transition-state theory on rev-vdW-DF2//r2SCAN+rVV10 run on bare ruthenium(0001), reaction Hf(NMe2)4 → Hf(NMe2)3* + NMe2* (Hf(NMe2)4 = tetrakis(dimethylamido)hafnium) at a full inhibitor layer of phenol (bound by phenol → C6H5O* + ½ H2; 2.5 per nm²), less one molecule per cell,, 1.57 nm² cell, gas at 10 Pa (remark: not checked against measurements; the inhibitors move aside, over an unknown barrier; with estimated vibrations) finished: log10 of the site-normalised net rate (s⁻¹) at 150 °C, parallel reactions not considered = -6.1, log10 of the site-normalised net rate (s⁻¹) at 250 °C, parallel reactions not considered = -6.2, log10 of the site-normalised net rate (s⁻¹) at 350 °C, parallel reactions not considered = -6.3
transition-state theory on optB88-vdW//r2SCAN+rVV10 run on bare molybdenum(110), reaction Al(iBu)3 → Al(iBu)2* + iBu* (Al(iBu)3 = triisobutylaluminium) at a full inhibitor layer of butanethiol (bound by BuSH → C4H9S* + ½ H2; 5.9 per nm²), less one molecule per cell,, 1.54 nm² cell, gas at 10 Pa (remark: not checked against measurements; a surface atom is drawn up, over an unknown barrier; from a constrained structure, not a true saddle; the final products' energy is unknown; with estimated vibrations) finished: log10 of the site-normalised net rate (s⁻¹) at 150 °C, parallel reactions not considered = -62.5, log10 of the site-normalised net rate (s⁻¹) at 250 °C, parallel reactions not considered = -51.3, log10 of the site-normalised net rate (s⁻¹) at 350 °C, parallel reactions not considered = -43.6
transition-state theory on rev-vdW-DF2//r2SCAN+rVV10 run on clean (100) surface of TiN, reaction MoCl5 → MoCl4* + Cl* at a full inhibitor layer of octylphosphonic acid (bound by OctPO3H2 → PC8H18O3* + ½ H2; 5.0 per nm²), 1.78 nm² cell, gas at 10 Pa (remark: not checked against measurements; a product has no bond to the surface, and might desorb; an unconfirmed saddle; the adsorbed precursor is ionized, so this holds only at about one per cell; the product can fall back, so it assumes a further step that takes 1 s; with estimated vibrations) finished: log10 of the site-normalised net rate (s⁻¹) at 250 °C, parallel reactions not considered = -7.5, log10 of the site-normalised net rate (s⁻¹) at 400 °C, parallel reactions not considered = -6.4, log10 of the site-normalised net rate (s⁻¹) at 550 °C, parallel reactions not considered = -7.3
transition-state theory on rev-vdW-DF2//r2SCAN+rVV10 run on a-TiO2 with an OH site density of 4.1 sites/nm², reaction O-H* + TiCl4 → O-TiCl3* + HCl at a full inhibitor layer of acetylacetone (enol) (bound by Hacac + OH* → C5H7O2* + H2O; 2.0 per nm²), less one molecule per cell,, 1.46 nm² cell, gas at 10 Pa (remark: not checked against measurements; one patch of a glass that a learned potential made; with estimated vibrations) finished: log10 of the site-normalised net rate (s⁻¹) at 150 °C, parallel reactions not considered = 2.7, log10 of the site-normalised net rate (s⁻¹) at 250 °C, parallel reactions not considered = 2.2, log10 of the site-normalised net rate (s⁻¹) at 350 °C, parallel reactions not considered = 1.8
transition-state theory on r2SCAN+rVV10 run on native cobalt oxide, modelled as wurtzite CoO(0001) with 5.7 bridging OH/nm², reaction O-H* + Ru(tmm)(CO)3 → O-Ru(CO)3(tmm·H)* (Ru(tmm)(CO)3 = tricarbonyl(trimethylenemethane)ruthenium) at a full inhibitor layer of (dimethylamino)trimethylsilane (bound by SiMe3(NMe2) + H* → SiC3H9* + C2H7N; 2.8 per nm²), 1.40 nm² cell, gas at 10 Pa (remark: not checked against measurements; from a constrained structure, not a true saddle; the final products' energy is unknown; with estimated vibrations) finished: log10 of the site-normalised net rate (s⁻¹) at 150 °C, parallel reactions not considered = -51.5, log10 of the site-normalised net rate (s⁻¹) at 250 °C, parallel reactions not considered = -41.8, log10 of the site-normalised net rate (s⁻¹) at 350 °C, parallel reactions not considered = -35.2
transition-state theory on optB88-vdW//r2SCAN+rVV10 run on clean CoSi2(111) terminated by a Si-Co-Si trilayer, reaction [C4H9S]* + MoCl5 → Cl* + [C4H9S]MoCl4 at a full inhibitor layer of butanethiol (bound by BuSH → C4H9S* + H*; 3.6 per nm²), 1.10 nm² cell, gas at 10 Pa (remark: not checked against measurements; each molecule is taken to wait as the bound ion; other bonds change too; the adsorbed precursor is ionized, so this holds only at about one per cell; with estimated vibrations) finished: log10 of the site-normalised net rate (s⁻¹) at 250 °C, parallel reactions not considered = -7.4, log10 of the site-normalised net rate (s⁻¹) at 400 °C, parallel reactions not considered = -3.7, log10 of the site-normalised net rate (s⁻¹) at 550 °C, parallel reactions not considered = -3.1
transition-state theory on rev-vdW-DF2//r2SCAN+rVV10 run on bare tungsten(110), reaction MoO2Br2 → MoO2Br* + Br* at a full inhibitor layer of (dimethylamino)trimethylsilane (bound by SiMe3(NMe2) → SiC5H14N* + ½ H2; 2.0 per nm²), less one molecule per cell,, 1.48 nm² cell, gas at 10 Pa (remark: not checked against measurements; with estimated vibrations) finished: log10 of the site-normalised net rate (s⁻¹) at 250 °C, parallel reactions not considered = 4.0, log10 of the site-normalised net rate (s⁻¹) at 400 °C, parallel reactions not considered = 3.5, log10 of the site-normalised net rate (s⁻¹) at 550 °C, parallel reactions not considered = 3.1
transition-state theory on optB88-vdW//r2SCAN+rVV10 run on a-HfO2 with an OH site density of 6.7 sites/nm², reaction [C6H6N]* + HfCl4 → Cl* + [C6H6N]HfCl3 at a full inhibitor layer of aniline (bound by aniline + OH* → C6H6N* + H2O; 4.2 per nm²), less one molecule per cell,, 1.19 nm² cell, gas at 10 Pa (remark: not checked against measurements; from a constrained structure, not a true saddle; one patch of a glass that a learned potential made; the products lie above the transition state; with estimated vibrations) finished: log10 of the site-normalised net rate (s⁻¹) at 150 °C, parallel reactions not considered = 1.4, log10 of the site-normalised net rate (s⁻¹) at 250 °C, parallel reactions not considered = 1.0, log10 of the site-normalised net rate (s⁻¹) at 350 °C, parallel reactions not considered = 0.7
transition-state theory on ωB97M-V//r2SCAN+rVV10 run on amorphous Al2O3 with 7.2 F per nm², reaction Ru(tmm)(CO)3 → Ru(tmm)(CO)2* + CO (Ru(tmm)(CO)3 = tricarbonyl(trimethylenemethane)ruthenium) at a full inhibitor layer of (dimethylamino)trimethylsilane (bound by SiMe3(NMe2) → SiMe3(NMe2)*; 0.9 per nm²), 1.11 nm² cell, gas at 10 Pa (remark: not checked against measurements; one patch of a glass that a learned potential made; the slab has a lower form; with estimated vibrations) finished: log10 of the site-normalised net rate (s⁻¹) at 150 °C, parallel reactions not considered = -9.1, log10 of the site-normalised net rate (s⁻¹) at 250 °C, parallel reactions not considered = -7.3, log10 of the site-normalised net rate (s⁻¹) at 350 °C, parallel reactions not considered = -6.1
transition-state theory on ωB97M-V//r2SCAN+rVV10 run on α-cristobalite SiO2(101) surface with 4.9 Si-H groups per nm², reaction Ru(PhEt)(Et-chd) → RuC16H22(H)* (in which its Ru-C bond parts, with what it took from the surface in brackets; Ru(PhEt)(Et-chd) = (1-ethyl-1,4-cyclohexadiene)(ethylbenzene)ruthenium), 1.63 nm² cell, gas at 10 Pa (remark: r2SCAN+rVV10 missed its lab check on sticking probabilities; a lower path may exist; the product can fall back, so it assumes a further step that takes 1 s; with estimated vibrations) finished: log10 of the site-normalised net rate (s⁻¹) at 150 °C, parallel reactions not considered = -14.8, log10 of the site-normalised net rate (s⁻¹) at 250 °C, parallel reactions not considered = -12.1, log10 of the site-normalised net rate (s⁻¹) at 350 °C, parallel reactions not considered = -10.5, log10 of the site-normalised net rate (s⁻¹) at 450 °C, parallel reactions not considered = -10.7
transition-state theory on rev-vdW-DF2//r2SCAN+rVV10 run on bare copper(111), reaction [C6H5N]H* + Ru(EtCp)(NC4H4) → [C6H5N]Ru(NC4H4)* + EtCpH (Ru(EtCp)(NC4H4) = (ethylcyclopentadienyl)(pyrrolyl)ruthenium) at a full inhibitor layer of aniline (bound by aniline → C6H6N* + ½ H2; 5.4 per nm²), less one molecule per cell,, 1.48 nm² cell, gas at 10 Pa (remark: not checked against measurements; a lower path may exist; from a constrained structure, not a true saddle; the final products' energy is unknown; with estimated vibrations) finished: log10 of the site-normalised net rate (s⁻¹) at 150 °C, parallel reactions not considered = -66.5, log10 of the site-normalised net rate (s⁻¹) at 250 °C, parallel reactions not considered = -54.0, log10 of the site-normalised net rate (s⁻¹) at 350 °C, parallel reactions not considered = -45.4
transition-state theory on r2SCAN+rVV10 run on clean (110) surface of NiAl, reaction [C6H6N]* + MoO2Cl2 → Cl* + [C6H6N]MoO2Cl at a full inhibitor layer of aniline (bound by aniline → C6H6N* + ½ H2; 4.3 per nm²), 0.92 nm² cell, gas at 10 Pa (remark: not checked against measurements; from a constrained structure, not a true saddle; the top may be a constrained point on the way into the layer; with estimated vibrations) finished: log10 of the site-normalised net rate (s⁻¹) at 250 °C, parallel reactions not considered = -10.6, log10 of the site-normalised net rate (s⁻¹) at 400 °C, parallel reactions not considered = -8.5, log10 of the site-normalised net rate (s⁻¹) at 550 °C, parallel reactions not considered = -7.1
transition-state theory on HSE06-D3(BJ)//r2SCAN+rVV10 run on dimerized Si(100)-(2×1) surface saturated with one H atom per dimer atom, reaction Si-H* + Hf(OiPr)4 → Si-Hf(OiPr)3* + iPrOH (Hf(OiPr)4 = tetraisopropoxohafnium), 2.36 nm² cell, gas at 10 Pa (remark: r2SCAN+rVV10 missed its lab check on sticking probabilities; with estimated vibrations) finished: log10 of the site-normalised net rate (s⁻¹) at 150 °C, parallel reactions not considered = -5.1, log10 of the site-normalised net rate (s⁻¹) at 250 °C, parallel reactions not considered = -4.7, log10 of the site-normalised net rate (s⁻¹) at 350 °C, parallel reactions not considered = -4.4, log10 of the site-normalised net rate (s⁻¹) at 450 °C, parallel reactions not considered = -4.2
transition-state theory on optB88-vdW//r2SCAN+rVV10 run on amorphous MoO3 with 4.1 OH per nm² (a model of molybdenum's native oxide), carrying the product of O-H* + MoO2(acac)2 → O-MoO2(acac)* + Hacac, reaction MoO2(acac)* + H2 → MoHO2* + Hacac, 1.46 nm² cell, gas at 10 Pa (remark: not checked against measurements; from a constrained structure, not a true saddle; one patch of a glass that a learned potential made; the precursor's own reaction is doubtful; with estimated vibrations) finished: log10 of the site-normalised net rate (s⁻¹) at 150 °C, parallel reactions not considered = -19.1, log10 of the site-normalised net rate (s⁻¹) at 250 °C, parallel reactions not considered = -13.9, log10 of the site-normalised net rate (s⁻¹) at 350 °C, parallel reactions not considered = -10.5, log10 of the site-normalised net rate (s⁻¹) at 450 °C, parallel reactions not considered = -8.0
transition-state theory on optB88-vdW//r2SCAN+rVV10 run on disordered RuO2/Ru(0001) with 3.8 OH nm⁻², a stand-in for ruthenium's native oxide, reaction O-H* + Ru(EtCp)2 → O-Ru(EtCp)* + EtCpH (Ru(EtCp)2 = bis(ethylcyclopentadienyl)ruthenium) at a full inhibitor layer of butanethiol (bound by BuSH + OH* → C4H9S* + H2O; 3.8 per nm²), less one molecule per cell,, 1.57 nm² cell, gas at 10 Pa (remark: not checked against measurements; a spectator ligand has slipped on or left its metal; an unconfirmed saddle; its electronic state is in doubt; one patch of a glass that a learned potential made; the reference layer relaxed to a lower form; with estimated vibrations) finished: log10 of the site-normalised net rate (s⁻¹) at 150 °C, parallel reactions not considered = -30.2, log10 of the site-normalised net rate (s⁻¹) at 250 °C, parallel reactions not considered = -24.7, log10 of the site-normalised net rate (s⁻¹) at 350 °C, parallel reactions not considered = -21.0